[HSEsol] NaCl-type ytterbium monophosphide: local spin moment on Yb = 1.00 Bohr magnetons; vs lab value: ordered moment 0.79 μB (for Yb)